ScNbC$_{2}$ (R$\bar{3}$m, #166), -0.5% (0001) biaxial strain by DFT-PBE => Fermi-level density of states 0.157 states/eV per atom, ⟨v$_{F}$⟩ 5.660 10⁵ m/s, strain-induced change in total energy 0.895 meV per atom, average of the two in-plane principal stresses (tension taken as positive) -2.493 GPa
WTiN$_{2}$ (P3m1, #156) by DFT-PBE => Fermi-level density of states 0.586 states/eV per atom
Mg$_{2}$FeRhNi$_{4}$C$_{2}$ (I4/mmm, #139) by DFT-PBEsol => Fermi-level density of states 0.598 states/eV per atom
γ-TiCu (P4/nmm, #129), -1% (100) biaxial strain by DFT-PBE => Fermi-level density of states 0.611 states/eV per atom, ⟨v$_{F}$⟩ 3.876 10⁵ m/s
LaAuO2 (P-6m2) by DFT (LDA) => Fermi-level density of states 0.297 states/eV per atom, ⟨v$_{F}$⟩ 3.238 10⁵ m/s
NiAg (R-3m) by DFT-PBEsol => Fermi-level density of states 1.036 states/eV per atom, ⟨v$_{F}$⟩ 3.279 10⁵ m/s
RuSi2 (Fm-3m) by DFT-PBE => Fermi-level density of states 0.908 states/eV per atom
V$_{3}$S$_{4}$Se$_{2}$ (P$\bar{3}$m1, #164) by DFT (LDA) => Fermi-level density of states 0.863 states/eV per atom, electron spin polarization in an energy window around E$_{F}$ 9.00 %, maximum site-projected spin moment 0.377 μB
Bi$_{2}$SbS$_{3}$ (P$\bar{3}$m1, #164) by WC (remark: doubtful) => Fermi-level density of states 0.523 states/eV per atom
B2 NiMn (Pm-3m) by DFT-PBEsol => Fermi-level density of states 0.795 states/eV per atom, ⟨v$_{F}$⟩ 3.543 10⁵ m/s, electron spin polarization in an energy window around E$_{F}$ -69.58 %, maximum site-projected spin moment 3.416 μB
δ′-NbN (P63/mmc), started as NiAs type by DFT (LDA) => Fermi-level density of states 0.312 states/eV per atom, ⟨v$_{F}$⟩ 4.364 10⁵ m/s
IrMoO4 (Cmmm) by DFT-PBE (remark: not the ground state) => Fermi-level density of states 0.372 states/eV per atom, electron spin polarization in an energy window around E$_{F}$ 23.00 %
MoWO5 (I4mm) by DFT-r2SCAN => Fermi-level density of states 0.391 states/eV per atom
L10 NiFe (P4/mmm) by DFT-PBE => Fermi-level density of states 0.620 states/eV per atom, ⟨v$_{F}$⟩ 4.759 10⁵ m/s, electron spin polarization in an energy window around E$_{F}$ -28.86 %, maximum site-projected spin moment 2.564 μB [lab value: Fe0.5Ni0.5 (alloy, Fm-3m): ordered moment 2.54 μB (single crystal, for Fe, 300 K, disordered, neutron scattering)]
Nb$_{2}$TeC (Imm2, #44) by DFT-r2SCAN => Fermi-level density of states 0.303 states/eV per atom, ⟨v$_{F}$⟩ 4.466 10⁵ m/s
C15 TaV$_{2}$ (Fd$\bar{3}$m, #227) by optB88-vdW => Fermi-level density of states 1.898 states/eV per atom
HfTaNi2 (P4/mmm) by DFT-PBE => Fermi-level density of states 0.979 states/eV per atom, ⟨v$_{F}$⟩ 3.535 10⁵ m/s
AuHgPb$_{8}$ (C222, #21), +3% (010) biaxial strain by LAK => Fermi-level density of states 0.465 states/eV per atom
WMo (Cmmm, #65), +2% (100) biaxial strain by DFT-r2SCAN => Fermi-level density of states 0.467 states/eV per atom, ⟨v$_{F}$⟩ 8.086 10⁵ m/s
HfSnS$_{2}$Se$_{2}$ (P2/m, #10), -0.5% (100) biaxial strain by RPBE => Fermi-level density of states 0.128 states/eV per atom
CuAgInGaO$_{4}$ (P3m1, #156) by DFT-PBE => Fermi-level density of states 0.049 states/eV per atom
Sr$_{2}$RuTiO$_{6}$ (I4/m, #87) by DFT-PBEsol => Fermi-level density of states 0.249 states/eV per atom, maximum site-projected spin moment 1.328 μB
Si$_{5}$Ge$_{2}$CSn$_{2}$ (Imm2, #44) by DFT (LDA) => Fermi-level density of states 0.127 states/eV per atom
PbSiGe$_{2}$ (P3m1, #156) by DFT (LDA) => Fermi-level density of states 0.235 states/eV per atom, ⟨v$_{F}$⟩ 4.357 10⁵ m/s